DFT results

AlW$_{3}$ (Pm-3n)
functional: PET-OMAD-S (machine-learned potential)
atomic volume: 15 Å³/atom

chalcopyrite copper indium sulfide
functional: PET-MAD-S 1.6 (machine-learned potential)
lowest zone-centre optic mode frequency (negative when imaginary): 63.73 cm-1

YLiS$_{2}$ (P-3m1)
functional: WC
m$_{e}$*: 0.56 m0

CaC$_{4}$S$_{4}$ (I4$_{1}$/amd)
functional: DFT-r2SCAN
remark: doubtful
m$_{e}$*: 0.99 m0